DFT results

zinc-blende SiGe (space group F-43m), Mn on Si's site, an ordered alloy, charge +1, spin 1, about Td symmetry, nucleus: Si with 4 Ge at 2.39 to 2.41 Å, 3.94 Å from the atom with the most spin, mean of 12 alike by DD-PBE0 on HSE06 geometries (remark: may be spin-contaminated) -> spin density integrated over the atom's Voronoi cell -0.017 electrons
non-crystalline In–Ga–Zn oxide with [In]:[Ga]:[Zn] = 3:1:2, 12 O atoms (those within 4 Å of the defect) at interstitial H (charge -1; as H on metal; nearest metals Ga at 1.7 Å, In at 1.9 Å, In at 2.3 Å, Zn at 3.2 Å and Ga at 3.5 Å) by r2SCAN (remark: not checked against measurements; a learned potential made the glass; usually not the lowest form at this charge; without the cell's charged background, about 0.2 eV higher per unit of positive charge) -> mean initial-state O 1s core-level shift (CLS) in binding energy vs. the same atoms without the defect -0.10 eV
B4 ZnO, Cr substituting for Zn (CrZn), charge +1, spin 3/2, about Cs symmetry, nucleus: Zn with 4 O at 1.95 to 1.99 Å, 3.32 Å from the atom with the most spin, mean of 2 alike by PBEsol on HSE06 geometries (remark: the isotropic part lacks core polarization) -> ⁶⁷Zn isotropic hyperfine interaction A_iso 7.62 MHz, axial component (A∥ − A_iso)/2 of the ⁶⁷Zn hyperfine tensor 0.21 MHz
4H-SiC(11-20) (rest of the surface covered with H), reaction GeH4(g) → GeH3* + H* (dissociative adsorption; GeH3 goes to the C atom and H to the Si atom) at two bonded surface atoms (bare Si and bare C), 1.07 nm² cell by HSE06-D3(BJ)//r²SCAN+rVV10 (remark: r2SCAN+rVV10 missed its lab check on barriers) -> activation energy from the adsorbed state 0.22 eV, barrier height measured from the separated reactants -0.32 eV, reverse barrier 2.45 eV, overall reaction barrier, taken as the largest uphill energy difference from any earlier to any later state 0.22 eV